We ran r2SCAN on Ca<sub>3</sub>N<sub>2</sub> [C2/m] and found that its bulk modulus is 75 GPa.
When SnTe (cubic, Fm-3m) is measured, the bulk modulus is 43.5 GPa (300 K). When SnTe [R3m] is calculated with r²SCAN+rVV10, the bulk modulus is 37 GPa.
When Sc<sub>3</sub>Co<sub>2</sub> [C2/m] is calculated with r2SCAN, the bulk modulus is 73 GPa.
When Zr<sub>5</sub>Pb<sub>3</sub> [P6<sub>3</sub>/mcm] is calculated with r2SCAN, the bulk modulus is 104 GPa.
We ran r²SCAN+U on Ti<sub>2</sub>VO<sub>5</sub> [C2/c] and found that its bulk modulus is 189 GPa.
When Li<sub>2</sub>SiSe<sub>3</sub> [Cmc2<sub>1</sub>] is calculated with r2SCAN, the bulk modulus is 32 GPa.
We ran r²SCAN+rVV10 on AlS [R3m] and found that its bulk modulus is 35 GPa.
When Sr<sub>3</sub>SnS<sub>4</sub> [Cmmm] is calculated with r²SCAN+rVV10, the bulk modulus is 56 GPa.
We ran r2SCAN on Ti2MoIr [Fm-3m] and found that its bulk modulus is 221 GPa.
When Tl3PmS3 [P21/m] is calculated with r²SCAN+rVV10, the bulk modulus is 22 GPa.
We ran r2SCAN on C15 ThRu<sub>2</sub> (no spin) and found that its bulk modulus is 184 GPa.
When CuC<sub>4</sub>H<sub>4</sub>O<sub>4</sub>·H<sub>2</sub>O [Pmn2<sub>1</sub>] is calculated with r²SCAN+rVV10, the bulk modulus is 22 GPa.
When MgSiAsP [Cc] is calculated with r2SCAN, the bulk modulus is 72 GPa.
When ordered BeTe<sub>0.5</sub>Se<sub>0.5</sub> [P-4m2] is calculated with r2SCAN, the bulk modulus is 68 GPa.
We ran r2SCAN on Nd<sub>5</sub>Ru<sub>2</sub>O<sub>12</sub> [C2/m] and found that its bulk modulus is 156 GPa.
We ran r2SCAN on MoNi<sub>4</sub>As<sub>2</sub> [P4<sub>2</sub>/mnm] and found that its bulk modulus is 206 GPa.
When CoNb<sub>2</sub>(P<sub>2</sub>O<sub>7</sub>)<sub>3</sub> [P2<sub>1</sub>/c] is calculated with r²SCAN+U, the bulk modulus is 38 GPa.
We ran r²SCAN+rVV10 on CuAlTeSe [Cc] and found that its bulk modulus is 66 GPa.
We ran r²SCAN+rVV10 on Mg<sub>3</sub>O(OH)<sub>4</sub> [P-3m1] and found that its bulk modulus is 67 GPa.
We ran r2SCAN on ScZr<sub>2</sub>N<sub>2</sub> [Immm] and found that its bulk modulus is 163 GPa.
We ran r2SCAN on Mn<sub>2</sub>Fe<sub>3</sub>Al<sub>3</sub> [Cm] and found that its bulk modulus is 118 GPa.
When YNb<sub>2</sub>Fe<sub>9</sub> [R-3m] is calculated with r2SCAN, the bulk modulus is 150 GPa.
When CrO(PO4) [Pnma] is calculated with r²SCAN+U+rVV10, the bulk modulus is 50 GPa.
We ran r2SCAN on La2SnTe [C2/c] and found that its bulk modulus is 50 GPa.